First-principles data

* Co1 Rh1 (space group P6̄m2): r²SCAN (remark: doubtful: it includes the strain energy of another functional's geometry) relative energy vs. P63/mmc ordering 21.65 meV atom⁻¹